Q: What does transition-state theory on rev-vdW-DF2//r2SCAN+rVV10 give for the reaction O-[C4H12NSi]* + CoCp2 → O-Co(C5H5)* + [C4H12NSi]C5H5 (CoCp2 = bis(cyclopentadienyl)cobalt) at a full inhibitor layer of bis(dimethylamino)dimethylsilane (bound by SiMe2(NMe2)2 + H* → SiC4H12N* + C2H7N; 2.1 per nm²) on amorphous SiO2 with 4.1 OH per nm² (1.45 nm² cell, gas at 10 Pa) (remark: not checked against measurements; from a constrained structure, not a true saddle; its electronic state is in doubt; one patch of a glass that a learned potential made; the final products' energy is unknown; the slab has a lower form; with estimated vibrations)?
A: The log10 of the net rate per site in s⁻¹ at 150 °C, ignoring competing reactions is -46.9, the log10 of the net rate per site in s⁻¹ at 250 °C, ignoring competing reactions is -38.1 and the log10 of the net rate per site in s⁻¹ at 350 °C, ignoring competing reactions is -32.1.